BaRu2Sb2 (I4/mmm) was studied in GGA-PBE, where its formation energy from the elements equals -0.4 eV per atom.
Within r²SCAN+U, tetragonal Rb3CoCl5 (I4/mcm, #140) is found to have a formation energy from the elements of -1.9 eV per atom.
rhombohedral Mn3O(CN2)2 (R3m, #160) was studied in r²SCAN, where its formation energy from the elements equals -0.6 eV per atom.
Ag2MgCl4 (Cmmm) was studied in r²SCAN, where its formation energy from the elements equals -1.3 eV per atom.
hexagonal BaCa(CO3)2 (P6_3/m, #176) was studied in r²SCAN, where its formation energy from the elements equals -2.4 eV per atom.
Within GGA-PBE, tetragonal LuVGe (I4/mmm, #139) is found to have a formation energy from the elements of -0.5 eV per atom.
Within GGA-PBE, tetragonal ScTi4C5 (I4/m, #87) is found to have a formation energy from the elements of -0.7 eV per atom.
triclinic Lu2NbO5(OH) (P-1, #2) was studied in r²SCAN, where its formation energy from the elements equals -3.2 eV per atom.
Within r²SCAN+rVV10, orthorhombic NaOH·4H2O (Imm2, #44) is found to have a formation energy from the elements of -1.1 eV per atom.
hexagonal Rb2Mo3As3 (P-6m2, #187) was studied in r²SCAN+rVV10, where its formation energy from the elements equals -0.4 eV per atom.
monoclinic NaTaS3 (C2/m, #12) was studied in r²SCAN, where its formation energy from the elements equals -1.2 eV per atom.
ThCr2Si2-type LaIr2Si2 was studied in GGA-PBEsol, where its formation energy from the elements equals -1.1 eV per atom.
Within r²SCAN+rVV10, orthorhombic CuHgSeCl (Pbam, #55) is found to have a formation energy from the elements of -0.5 eV per atom.
Nb2FeB2 (P4/mbm) (no spin) was studied in r²SCAN, where its formation energy from the elements equals -0.5 eV per atom.
Within GGA-PBE, Sr2MnReO6 (I4/mmm) is found to have a formation energy from the elements of -2.2 eV per atom.
Within r²SCAN, sanguite (KCuCl3) is found to have a formation energy from the elements of -1.4 eV per atom. In the lab, it shows a formation enthalpy of -667 kJ/mol (single crystal, 298.15 K).
Within r²SCAN, orthorhombic CoPd2Te2 (Ibam, #72) is found to have a formation energy from the elements of -0.2 eV per atom.
orthorhombic PbFe4O2F10 (Amm2, #38) was studied in r²SCAN+U, where its formation energy from the elements equals -2.4 eV per atom.
tetragonal Cu3Zn2In3S8 (P-4, #81) was studied in r²SCAN, where its formation energy from the elements equals -0.7 eV per atom.
Within r²SCAN, hexagonal Sr5AuBi3 (P6_3/mcm, #193) is found to have a formation energy from the elements of -1.1 eV per atom.
hexagonal Hf2Al3C3N (P6_3/mmc, #194) was studied in GGA-PBE, where its formation energy from the elements equals -0.6 eV per atom.
rhombohedral MnV3O6 (R3, #146) was studied in r²SCAN+rVV10, where its formation energy from the elements equals -2.6 eV per atom.
monoclinic Sr2Lu6O11 (Pm, #6) was studied in r²SCAN, where its formation energy from the elements equals -3.6 eV per atom.
AgAuCd2 (Fm-3m) was studied in r²SCAN, where its formation energy from the elements equals -0.2 eV per atom.